{"formula": "Sr2AgTl", "sg": "P21/m, no. 11", "xc": "DFT (LDA)", "calculated band gap [eV]": 0.00}